Simulation summary

compound	symmetry	functional	density of states at the Fermi level [per eV per atom]
Ti<sub>2</sub>Nb<sub>5</sub>Mo	I4/mmm	DFT (r2SCAN)	1.39
Ra<sub>2</sub>CaOsO<sub>6</sub>	Fm-3m	DFT (r2SCAN)	0.53
La<sub>2</sub>CuAl	Imm2	DFT (r2SCAN)	0.82
Y<sub>4</sub>Ag<sub>3</sub>In	R-3m	DFT (r2SCAN)	0.72
Sc2ZrRu3	P-3m1	DFT (r2SCAN)	0.52
Fe<sub>2</sub>TiAl	P4/mmm	DFT (r2SCAN)	0.52
CrGaAl	P4<sub>2</sub>/mmc	DFT (r2SCAN)	0.48
MgNi<sub>5</sub>Ga<sub>4</sub>	P4/mmm	DFT (r2SCAN)	0.48